DFT results

According to ωB97X-D3(BJ), an intermediate of the gas-phase oxidative addition Ru(acac)2(CO) + HI → RuH(acac)2I(CO) (singlet, with both the old and the new bonds; acac: acetylacetonate) has an I–H separation for the bond that undergoes scission in the reaction of 1.80 Å, a Mayer bond order for the iodine–hydrogen bond that undergoes cleavage in the reaction of 0.51, a ruthenium–iodine distance for the bond that the reaction forms of 2.73 Å, a MBO of the Ru–I bond that forms in the reaction of 0.68, a ruthenium–hydrogen distance for the bond that the reaction forms of 1.69 Å and a MBO of the Ru–H bond that forms in the reaction of 0.44.
According to HISS + transition-state theory with a kT/h prefactor, an O vacancy near the interface of SiO₂ on the polar faces of 4H-SiC (5.2 Å into the amorphous SiO2 from interface 1, the Si face, (0001), of 4H-SiC against SiO2, total charge 0, reaction: Si-Si + NH3 → Si-NH2 + H-Si) (remark: one path at one site in one model; an end point may not be fully relaxed; not checked against measurements) has a log10 of the ZPE-corrected reverse rate constant in s⁻¹ at 125 °C of -19.9 and a log10 of the ZPE-corrected reverse rate constant in s⁻¹ at 400 °C of -6.3.